Computed values

amorphous indium-zinc oxide (5:1 In:Zn), In atom (bonded to 5 O; 2.93 Å from the defect) at an O vacancy holding one H (charge +1; as H on metal; the missing O was bonded to 4 In; nearest metals In at 2.0 Å, In at 2.4 Å, In at 2.4 Å, In at 2.9 Å and In at 3.4 Å) by DFT (r2SCAN) (remark: not checked against measurements; a learned potential made the glass; without the cell's charged background, about 0.2 eV higher per unit of positive charge; with the core hole its sign may differ) → ΔE_B(In 1s, initial state) with respect to the pristine-film In average 0.47 eV, initial-state chemical shift of the In 1s XPS binding energy from the same atom's defect-free value 0.45 eV